Pd2Au6Al (space group C2/m) was studied in r²SCAN, where its interband imaginary permittivity ε″ at 3 eV equals 8.1 and its interband imaginary permittivity ε″ at 5 eV equals 5.3. Within r²SCAN, La2Pt6Si (space group P-3m1) is found to have an interband imaginary permittivity ε″ at 3 eV of 16 and an interband imaginary permittivity ε″ at 5 eV of 9.7.